Simulation summary

With PBEsol ΔSCF on r²SCAN geometries, we obtain for Sn on Ga's site next to interstitial O in InGaZnO4 (P2/m) (Ga and Zn ordered in rows, charge -1, atom: Sn with 6 O at 1.93 to 2.17 Å, part of the defect) (remark: such values missed their lab check, which had only other elements) a Sn 3d XPS chemical shift vs. Sn on the Ga site (q = +1) of -1.56 eV.

Calculations on the gas-phase protolysis Pt(CH2CHCH2)2 + HCOOH → Pt(CH2CHCH2)(HCOO) + CH3CHCH2 with ωB97X-D3(BJ) yield a ΔrS(298 K, 1 bar) of 17.9 J/(mol K) and a zero-point vibrational energy contribution to the heat of reaction of -1.2 kJ mol⁻¹.

Calculations on the ligand-exchange pathway from SiCl(CH3)3 + AlCl3 to SiCl2(CH3)2 + Al(CH3)Cl2 in the gas phase with PW6B95-D3(BJ)//ωB97X-D3(BJ) (remark: not checked against measurements) yield an enthalpy of reaction at 298 K of 37.4 kJ mol⁻¹.

Calculations on the reaction O-H* + Ru(EtCp)(dmpd) → O-Ru(EtCp)* + Hdmpd (Ru(EtCp)(dmpd) = (2,4-dimethylpentadienyl)(ethylcyclopentadienyl)ruthenium) at a full inhibitor layer of butylphosphonic acid (bound by BuPO3H2 + OH* → PC4H10O3* + H2O; 3.4 per nm²), less one molecule per cell, on amorphous SiO2 with 4.1 OH per nm² (1.45 nm² cell, gas at 10 Pa) with transition-state theory on ωB97M-V//r²SCAN+rVV10 (remark: not checked against measurements; an unconfirmed saddle; one patch of a glass that a learned potential made; the slab has a lower form; with estimated vibrations) yield a lg(r_net / s⁻¹) per site, competing pathways excluded, T = 150 °C of -9.6, a lg(r_net / s⁻¹) per site, competing pathways excluded, T = 250 °C of -8.0 and a lg(r_net / s⁻¹) per site, competing pathways excluded, T = 350 °C of -6.9.

Calculations on the gas-phase dissociation Mo(MeCp)(CO)(NO) → Mo(MeCp)(CO) + NO with PBE0-D3(BJ)//ωB97X-D3(BJ) (remark: not checked against measurements; a ground state's spin is unsure) yield a BDE at 0 K of 3.35 eV.

With PBEsol on rescaled r²SCAN geometries, we obtain for one fluorine atom introduced into the amorphous Ta2N structure (mean over cells, without zero-point energy) (remark: not checked against measurements; a cell of the glass isn't fully settled; for H in metallic glasses such barriers are mostly above the measured ones; a learned potential made the glass) a permeation activation energy (per atom, referenced to gas-phase F2) of -0.75 eV.

Calculations on gas-phase negative ion formation via e⁻ + GaCl2(PH3) → GaCl(PH3)⁻ + Cl with PBE0-D3(BJ)//ωB97X-D3(BJ) (remark: not checked against measurements) yield a thermochemical threshold Eth(0 K) of 2.17 eV.

Calculations on MoCl5(ads) → MoCl4(ads) + Cl(ads) on Mo(110) at an O precoverage of 10.7 nm⁻² (1.12 nm² cell) with optB88-vdW//rev-vdW-DF2 (remark: the same calculation in rev-vdW-DF2 missed its lab check on clean surfaces' barriers; the layer has a lower arrangement that the search missed; the layer rearranges into a higher form than its reference, and a lower one may exist; further bonds break past the saddle) yield a saddle-point energy with respect to the gaseous reactant of -2.11 eV.

Calculations on Al_Ni at the asymmetric Σ75 (3 -4 0)/(2 -11 10) GB (θ = 52.2°) in CsCl-structured NiAl (lowest arrangement found, 6.5 antisite atoms per nm²) with DFT-PBEsol (remark: not checked against measurements; may depend on the cell's size) yield a mean E_seg per antisite atom (vs. substitutional site in bulk NiAl, negative = bound) of -1.15 eV.

Calculations on a surface O atom (bonded to H and Hf; accepting an H bond from O; level with the surface's top heavy atom; one of 3 alike) of hydroxylated monoclinic HfO2(-111), with 2.3 terminal OH and 2.3 bridging OH per nm² with r²SCAN ΔSCF on r²SCAN+rVV10 geometries (remark: its lab check passed, but had no case like this) yield an O 1s ionization potential (IP, relative to vacuum, aligned to one experimental line) of 535.96 eV, a XPS chemical shift of O 1s from the substrate component of 0.75 eV, an O 1s initial-state shift vs. the substrate line of -0.38 eV and a final-state component of the O 1s CLS (referenced to the substrate line) of 1.13 eV.

With optB88-vdW//rev-vdW-DF2, we obtain for the reaction Ti(N(CH3)2)2(NH)* → Ti(HN(CH3)2)(N(CH3)2)N* on N/Ti-terminated TiN(100) (remark: the same calculation in rev-vdW-DF2 missed its lab check) an activation energy from the adsorbed reactant of 1.87 eV.

With DFT-r2SCAN, we obtain for an O atom (bonded to 4 Zn; 3.83 Å from the defect) at an O vacancy (charge 0; the missing O was bonded to 1 In and 3 Zn; nearest metals In at 1.7 Å, Zn at 1.8 Å, Zn at 1.9 Å, Zn at 2.3 Å and Zn at 3.4 Å) in amorphous indium-zinc oxide (1:3 In:Zn) (remark: such values missed their lab check; a learned potential made the glass) an oxygen-17 quadrupolar coupling C_Q of 3.45 MHz and an EFG tensor asymmetry of 0.80.

With PBEsol (partly with r²SCAN force constants) + T-matrix and Boltzmann transport, we obtain for W in an interstitial position (W(i)) in 4H-carborundum (P63mc, No. 186) (4H polytype, neutral, averaged over directions) (remark: the same calculation in r2SCAN missed its lab check; rough, as it's largely extrapolated to long waves; from a small supercell, whose images affect the defect strongly; the force constants are rough) a lattice thermal conductivity at room temperature for a defect concentration of 1 × 10²¹ cm⁻³ of 28.8 W/m·K.

Calculations on the hop of a single Pd impurity into an adjacent Ir vacancy in Ir (iridium) (Fm-3m, No. 225) (2.72 Å jump with fractional vector 0, 0.5, 0.5) with DFT-PBEsol (remark: not checked against measurements) yield an activation barrier for the jump of 1.71 eV.

Calculations on B in an interstitial position (B(i)) in Ge (germanium) (charge +1, no free-carrier scattering, 1e20 defects/cm³) with PBEsol (partly with r²SCAN force constants) + T-matrix and Boltzmann transport (remark: the same calculation in r2SCAN missed its lab check on dopants that give free carriers; from a small supercell, whose images affect the defect strongly; the host's gap nearly or wholly closes in this functional; the force constants are rough) yield a loss of lattice thermal conductivity (LTC) at room temperature of 29 % and an additional thermal resistivity at room temperature of 8.2 m K/kW.

Calculations on NbCl5 on H-covered Ru(0001) (θ_H = 1 ML, fcc hollows) (coverage 0.99 per nm², intact) with r²SCAN+rVV10 yield a total Bader charge summed over the adsorbate atoms, net of nuclear charge of -0.12 e and a Φ(with adsorbate) − Φ(without adsorbate) of -0.04 eV.

With r²SCAN+rVV10, we obtain for the band of the twist of CH2 bonded to C and N (the lower in wavenumber of 2 such; one mode per cell) at the reacting site after the step Hf(NEtMe)4 → Hf(NEtMe)3* + NEtMe* on clean β-Si3N4(0001) surface (1.5 nm² cell) (remark: such values missed their lab check in r2SCAN+rVV10; the product may have lower forms) a harmonic vibrational frequency of 1262 1/cm.

With DFT-PBEsol, we obtain for SrTiO3 perovskite ((001) film clamped to the lattice of LaNiO3, space group I4cm, pseudocubic axes a ≤ b, single domain at 0 K and fixed strain) (remark: the same calculation in r2SCAN+rVV10 missed its lab check; the cell is polar, so this may be a frozen ferroelectric's response; omits the quantum motion that keeps real SrTiO3 non-polar) a large-signal εr (E ⊥ film plane, ±1 MV/cm) of 45.1, an induced out-of-plane polarisation at a field of 1 MV/cm, in the stiffer sense of 3.48 μC/cm2 and an electrostatic energy density stored at 1 MV/cm in the dielectrically stiffer direction along the film normal of 1.68 J/cm³.

Calculations on BCl3 adsorbed on Si(100)-(2×1), with one Cl on each dimer atom (1.18 nm² cell, gas at 10 Pa) with transition-state theory on HSE06-D3(BJ)//r²SCAN+rVV10 (remark: not checked against measurements) yield a base-10 logarithm of the equilibrium fractional coverage of the intact adsorbate at 250 °C, without reactions of -9.2.

With RPBE//r²SCAN+rVV10, we obtain for the etch reaction Cu(s) + HBr(g) + PMe3(g) → CuBr(PMe3)(g) + 0.5 H2(g) of Cu (bulk) (Fm-3m) (remark: only r2SCAN+rVV10 has a lab check's verdict) an overall reaction energy, normalised to the number of atoms removed of -0.71 eV.

With r²SCAN + Boltzmann transport with a constant mean free path, we obtain for Ca3Au4 (R-3) (r2SCAN structure) (remark: not checked against measurements) a transverse orbital magnetoresistance ratio averaged over three axes for field times mean free path of 100 T nm of 4.2 %, a transverse orbital magnetoresistance ratio averaged over three axes for field times mean free path of 1000 T nm of 91 %, a longitudinal orbital MR (three-axis average, field × mean free path = 100 T nm) of 2.2 % and a longitudinal orbital MR (three-axis average, field × mean free path = 1000 T nm) of 37 %.

Calculations on two H trapped at one O vacancy in amorphous In–Ga–O with an In:Ga cation ratio of 1:1 (mean over sites) with HISS (remark: a learned potential made the glass; not checked against measurements) yield a transition level ε(+2/0) measured down from the CBM of -0.07 eV and a depth of the ε(+2/0) transition level below the CBM, after any downhill hop at each charge of -0.04 eV.

Calculations on V_O + 2 F near the a-SiO2/a-InGaZnO4 interface (2.2 Å into the amorphous InGaZnO4 from interface 1) with DFT-HSE06 (remark: one site in one model) yield a net spin polarization N↑ − N↓ in charge state 0 of 0.00 μB.

With HISS, we obtain for a Ge dangling bond (backed by two O and one Ge) near the interface of GeO2 on Ge(001) (model 2) (1.1 Å into the amorphous GeO2 from interface 1, total charge 0, reaction: Ge• + H2O → Ge-OH + H) (remark: one path at one site in one model; the released atom ends up bonded, not free; an end point may not be fully relaxed; may include a change elsewhere in the stack; more than one step, with one saddle converged; not checked against measurements) a TS energy referenced to the separated reactants, neutral dangling bond and gas-phase H2O of 1.39 eV.

With RPBE on r²SCAN geometries, we obtain for an extra Nb atom in amorphous Ru50Ta50 (relaxed from the largest voids, mean over sites) (remark: the same calculation in r2SCAN missed its lab check; a learned potential made the glass; other atoms move most in some hops; single hops understate the barrier to diffusion) a migration barrier of the lowest-energy single hop, relative to its starting site of 1.34 eV.

With HSE06 on r²SCAN geometries, we obtain for an In atom (bonded to 5 O and 1 H; to 6 O without the defect; 1.83 Å from the defect) at interstitial H (charge -1; as H on metal; nearest metals Zn at 1.6 Å, In at 1.8 Å, In at 3.2 Å, In at 3.4 Å and Ga at 3.5 Å) in amorphous In-Ga-Zn oxide (In:Ga:Zn = 2:1:1) (remark: such values missed their lab check, which had only other elements; a learned potential made the glass; usually not the lowest form at this charge; includes a lasting rearrangement of the glass) a ¹¹⁵In nuclear quadrupole coupling constant (C_Q) of -129 MHz.

With r²SCAN ΔSCF on HSE06 geometries, we obtain for a Zn atom (bonded to 5 O at 1.90 to 2.16 Å; 6.9 Å into the amorphous In3GaZn2O8 from the interface) in a stack of amorphous HfO2 on amorphous In3GaZn2O8 (remark: atoms' shifts narrowly missed their lab check; one small model of the interface) a ΔEB(Zn 2p) referenced to the average line position inside the a-In3GaZn2O8 layer of -0.18 eV.

Calculations on gaseous SF4Cl (name: chlorotetrafluorosulfur) with ωB97X-D3(BJ) yield a net atomic charge of sulfur in the Hirshfeld scheme of 0.51 e, a minimum Hirshfeld atomic charge q(F) of -0.13 e, a maximum F partial atomic charge (Hirshfeld) of -0.06 e, a net atomic charge of chlorine in the Hirshfeld scheme of -0.10 e, a Hirshfeld spin population on the S atom of 0.38 and a minimum Hirshfeld spin population on any F atom of -0.01.

With r²SCAN+rVV10, we obtain for a C atom (in C2H6N; bonded to 3 H and N; one of 2 alike) of reacted Sn(NMe2)4 (split into C6H18N3Sn (on Rh) and C2H6N (on Rh)) on pristine Rh(111) (coverage 1.01 per nm²) (remark: other products may be lower) a C–H bond length of 1.10 Å, a C–N bond length of 1.46 Å and a height relative to the topmost heavy atom of the surface before adsorption of 2.7 Å.

With r²SCAN+rVV10, we obtain for atomic H adsorbed on hydroxylated MgO(111), with 13.1 bridging OH per nm² (coverage 1.09 per nm²) (remark: the program warned about an electronic state; a self-trapped state could be lower; the gap nearly closes, so it's sensitive to the cell and method) a nonlocal vdW term of the adsorption energy of -0.12 eV, an adsorption-induced change in zero-point energy of 0.31 eV and a highest-frequency harmonic mode of the adsorbate of 3213 1/cm.

Calculations on gaseous CoCp(CO)(PH3) (name: carbonyl(cyclopentadienyl)(phosphine)cobalt) with ωB97M-V without VV10//ωB97X-D3(BJ) yield a total dipole moment of 2.31 D.

With rev-vdW-DF2, we obtain for the transition state for H diffusion into Al/Sc-terminated Al3Sc(111) (the most weakly bound atom of an adsorbed layer of 10.3 H atoms/nm² (9 per cell), with the others left on the surface, between its most stable site up to 2.15 Å deep and that 2.15 to 4.3 Å deep) a magnitude of the largest host-atom displacement from all H in the simulation cell of 0.25 Å and a lattice distortion energy of the host per cell, induced by all H atoms together of 0.55 eV.